Compound; Symmetry; System; Method; Remark; Result
Fe₃Co₃Pt₂Ni₂; P4mm; (110) surface, 3.9-Å-thick slab; DFT (r2SCAN); -; "mean density of states in a window of roughly ±0.2 eV centred on EF 0.703 states/eV per atom; spin polarization near the Fermi level -52.87 %; maximum local spin moment 3.225 Bohr magnetons"
RbNa2NiO2; I4/mmm; -; DFT (r2SCAN); doubtful: the run may have ended in a false, metastable or unconverged electronic or spin state; "mean density of states in a window of roughly ±0.2 eV centred on EF 0.814 states/eV per atom; spin polarization near the Fermi level -100 %"
Ta₃W₂Mo; P2/m; (100) surface, 11.2-Å-thick slab; vdW-DF3-opt2; -; mean density of states in a window of roughly ±0.2 eV centred on EF 0.929 states/eV per atom
CaAgCuSi₂; I-4m2; -; DFT (LDA); -; mean density of states in a window of roughly ±0.2 eV centred on EF 0.288 states/eV per atom
BaFeP; P4/nmm; (100) surface, 13.3-Å-thick slab; DFT (r2SCAN); -; mean density of states in a window of roughly ±0.2 eV centred on EF 0.790 states/eV per atom
Nb₂W₂Mo; Fmm2; -; r2SCAN+SOC; -; mean density of states in a window of roughly ±0.2 eV centred on EF 0.536 states/eV per atom
Fe2RhAu; I4/mmm; (100) surface, 7.6 Å film; DFT (r2SCAN); -; "mean density of states in a window of roughly ±0.2 eV centred on EF 0.792 states/eV per atom; spin polarization near the Fermi level -69.23 %; maximum local spin moment 3.297 Bohr magnetons"
Mo₃Re₂S₇Te₃; Cm; 2D sheet, 2-layer; r2SCAN+D3(BJ); -; mean density of states in a window of roughly ±0.2 eV centred on EF 0.164 states/eV per atom
Hf₃TaNb₂C₆; C2/m; (010) surface, 4.8-Å-thick slab; DFT (r2SCAN); -; mean density of states in a window of roughly ±0.2 eV centred on EF 0.445 states/eV per atom
Ta₃Nb₄Rh; -; thin (110)-oriented layer, thickness of about 9 Å, with substitution of the outermost Nb by Zr; HISS; -; mean density of states in a window of roughly ±0.2 eV centred on EF 0.902 states/eV per atom
NiPSe₃; C2/m; 2D sheet, 1 ML; rVV10; not the ground state; "mean density of states in a window of roughly ±0.2 eV centred on EF 0.398 states/eV per atom; spin polarization near the Fermi level -11.70 %; maximum local spin moment 1.145 Bohr magnetons"
Nb₂Pd; I4/mcm; -; AM05; -; mean density of states in a window of roughly ±0.2 eV centred on EF 1.131 states/eV per atom
CaMgIn; P4/nmm; (100) surface, 13.4 Å film; r2SCAN+SOC; doubtful; mean density of states in a window of roughly ±0.2 eV centred on EF 0.475 states/eV per atom
HfRhAs; -; (10-10) film, about 11 Å thick (on the ordered crystal's own axes); rev-vdW-DF2; -; mean density of states in a window of roughly ±0.2 eV centred on EF 0.655 states/eV per atom
MnGeTe₃; R-3; 2D sheet, 1 ML; mBEEF; -; "mean density of states in a window of roughly ±0.2 eV centred on EF 0.526 states/eV per atom; spin polarization near the Fermi level 99.90 %; maximum local spin moment 4.147 Bohr magnetons"
W₃Mo₂; R-3m; -; r2SCAN+rVV10; -; mean density of states in a window of roughly ±0.2 eV centred on EF 0.436 states/eV per atom
Sc3AsTe; P21/m; (010) surface, 7.9 Å film; DFT-PBEsol; -; mean density of states in a window of roughly ±0.2 eV centred on EF 0.980 states/eV per atom
HfZrS₂Te₂; C2/m; 2D sheet, 1 ML; rVV10; -; mean density of states in a window of roughly ±0.2 eV centred on EF 0.157 states/eV per atom
Ca₂Mg₃Au₂Ga; Cm; (010) surface, 8.7-Å-thick slab; DFT-PBEsol; doubtful; mean density of states in a window of roughly ±0.2 eV centred on EF 0.608 states/eV per atom
B1 YS; -; (001) surface, 8.2-Å-thick slab; r2SCAN+SOC; -; mean density of states in a window of roughly ±0.2 eV centred on EF 0.321 states/eV per atom
Ba₂YMoO₆; Fm-3m; (110) surface, 11.8-Å-thick slab; r2SCAN+SOC; -; mean density of states in a window of roughly ±0.2 eV centred on EF 0.529 states/eV per atom
Sc₂In₃; P4/m; (110) surface, 10.0-Å-thick slab; DFT (r2SCAN); -; mean density of states in a window of roughly ±0.2 eV centred on EF 0.721 states/eV per atom
Li2BaMg2Si2; R-3m; (10-10) surface, 3.9 Å film; BLYP; -; mean density of states in a window of roughly ±0.2 eV centred on EF 0.267 states/eV per atom
CaIr₂SiGe; P4/nmm; (100) surface, 8.3-Å-thick slab; DFT (r2SCAN); -; mean density of states in a window of roughly ±0.2 eV centred on EF 0.383 states/eV per atom
NiHfAs₂; -; thin (100)-oriented layer, about 10 Å thick, orientation given in the ordered crystal's axes, with antimony in place of the outermost arsenic; DFT-PBEsol; -; mean density of states in a window of roughly ±0.2 eV centred on EF 0.667 states/eV per atom
Hf₅CoZn₄; P4/mmm; (110) surface, 4.6-Å-thick slab; v2-sregTM; -; mean density of states in a window of roughly ±0.2 eV centred on EF 1.070 states/eV per atom
HfZr₂Zn₃; P4/mmm; (101) surface, 12.4-Å-thick slab; DFT (r2SCAN); -; mean density of states in a window of roughly ±0.2 eV centred on EF 0.771 states/eV per atom
TaWMo₂; Imm2; -; DFT-PBEsol; -; "mean density of states in a window of roughly ±0.2 eV centred on EF 0.430 states/eV per atom; avg. Fermi velocity vF 7.515 10⁵ m/s; polycrystalline shear modulus in the Voigt-Reuss-Hill approximation 123.0 GPa; aggregate Young's modulus Y (VRH) 321.1 GPa; Poisson's ratio (Hill) 0.305; polycrystalline longitudinal elastic wave velocity vl 5.493 km s⁻¹"
HfTiSi₄; Pmma; (110) surface, 7.6-Å-thick slab; DFT (r2SCAN); -; mean density of states in a window of roughly ±0.2 eV centred on EF 0.377 states/eV per atom
Ca2BiAs; P4/mmm; (110) surface, 7.5 Å film; r2SCAN+SOC; -; mean density of states in a window of roughly ±0.2 eV centred on EF 0.554 states/eV per atom
PdTl₂; I4/mcm; (101) surface, 8.7-Å-thick slab; HSEsol+SOC; -; mean density of states in a window of roughly ±0.2 eV centred on EF 0.439 states/eV per atom
Sr₂PtSn₆; P-3m1; (0001) surface, 12.0-Å-thick slab; v2-sregTM; doubtful; mean density of states in a window of roughly ±0.2 eV centred on EF 0.554 states/eV per atom